At the DFT (PBEsol) level, Hf$_5$Au in Cmmm, No. 65 shows a lowest zone-centre optic mode frequency (negative when imaginary) of 62.89 cm^-1.
At the DFT (r2SCAN) level, In$_2$Ga$_4$AlP$_7$ in Imm2, No. 44 (uniaxial [100] strain of +2%) shows a lowest zone-centre optic mode frequency (negative when imaginary) of 54.01 cm^-1, an ε$_∞$ (isotropic average) of 9.252 and a static refractive index n(0) averaged over directions of 3.042.
According to DFT (PBEsol), Sr$_6$SiGeO$_2$ in Imm2, No. 44 (2 GPa) has a lowest zone-centre optic mode frequency (negative when imaginary) of 13.35 cm^-1.
At the DFT (r2SCAN) level, MgCdPd$_3$Si in R3m, No. 160 (uniaxial [1$\bar{1}$00] strain of +0.8%) shows a lowest zone-centre optic mode frequency (negative when imaginary) of -44.11 cm^-1.
According to DFT (PBEsol), CaZn$_2$O$_3$ in P6$_3$mc, No. 186 has a lowest zone-centre optic mode frequency (negative when imaginary) of 23.98 cm^-1.
According to MACE-MPA-0 (machine-learned potential), Y$_4$AsP$_2$Te in Cmmm, No. 65 (at the lattice parameters of Sc$_4$AsP$_2$Te) has a lowest zone-centre optic mode frequency (negative when imaginary) of 78.74 cm^-1.
At the DFT (PBEsol) level, Cu2AlGaS4 in I-4 shows a lowest zone-centre optic mode frequency (negative when imaginary) of 82.38 cm^-1.
According to DFT (r2SCAN), MgCrF6 in R-3 has a lowest zone-centre optic mode frequency (negative when imaginary) of 117.3 cm^-1.
According to HSE06+D3(BJ), PdPtSn2S8 in P-1 (+2.4% biaxial strain in the (100) plane) has a lowest zone-centre optic mode frequency (negative when imaginary) of 76.94 cm^-1.
According to DFT (r2SCAN), ZnIn$_4$As$_4$S in R3m, No. 160 has a lowest zone-centre optic mode frequency (negative when imaginary) of 32.19 cm^-1.
According to DFT (PBEsol), Sc$_3$GeSe$_2$ in Immm, No. 71 (uniaxial [100] strain of +1.5%) has a lowest zone-centre optic mode frequency (negative when imaginary) of 103.4 cm^-1.
At the MACE-MPA-0 (machine-learned potential) level, K2AcLaO4 in P2/m shows a lowest zone-centre optic mode frequency (negative when imaginary) of 64.51 cm^-1.
At the DFT (r2SCAN) level, BaCdSe$_2$O$_6$ in R$\bar{3}$, No. 148 shows a lowest zone-centre optic mode frequency (negative when imaginary) of 67.56 cm^-1.
At the hybrid DFT (HSE06) level, CrB$_3$ in R$\bar{3}$m, No. 166 (at the lattice parameters of ReB$_3$) shows a lowest zone-centre optic mode frequency (negative when imaginary) of 193.5 cm^-1.
According to PET-MAD-S 1.6 (machine-learned potential), HfRuTe in F$\bar{4}$3m, No. 216 has a lowest zone-centre optic mode frequency (negative when imaginary) of 162.1 cm^-1.
At the r2SCAN+D3(BJ) level, InGaTe$_3$ in Cmc2$_1$, No. 36 (uniaxial [100] strain of +4.5%) shows a lowest zone-centre optic mode frequency (negative when imaginary) of 24.43 cm^-1.